DFT results

[ωB97M-V/C-PCM//B3LYP-D4] the aqueous cleavage of the Si-N bond of Si(NH2)F2-N(SiH3)2 (a cluster model of silicon nitride) by HF with HCl, 3 further explicit waters, etchant at 1 mol/L, its parts already together, associative path (remark: this method missed its lab check): Gibbs free energy of the fourth intermediate (adduct) relative to the separated reactants at 25 °C = -79.4 kJ/mol, product-complex free energy at 25 °C, referenced to the free reactants = -89.3 kJ/mol